## cubic O$_{3}$Y$_{2}$ (space group Ia$\bar{3}$), Rh$_{\mathrm{Y}}$ defect, lattice site of multiplicity 8 and Wyckoff letter a, bonded to 6 O, bond lengths averaging 2.28 Å
r2SCAN meta-GGA results
remark: this charge state isn't settled
distance between Rh and its nearest neighbor O in the -3 charge state: 2.04 angstrom
Rh dopant offset from the lattice site at q = -3: 1.25 angstrom
distance between Rh and its nearest neighbor O in the -4 charge state: 2.08 angstrom
Rh dopant offset from the lattice site at q = -4: 1.37 angstrom

## A-La$_{2}$O$_{3}$, Rh$_{\mathrm{La}}$ defect
r2SCAN meta-GGA results
distance between Rh and its nearest neighbor O in the +5 charge state: 1.94 angstrom
Rh dopant offset from the lattice site at q = +5: 0.50 angstrom
distance between Rh and its nearest neighbor O in the +3 charge state: 1.96 angstrom
Rh dopant offset from the lattice site at q = +3: 0.26 angstrom
distance between Rh and its nearest neighbor O in the +2 charge state: 2.01 angstrom
Rh dopant offset from the lattice site at q = +2: 0.27 angstrom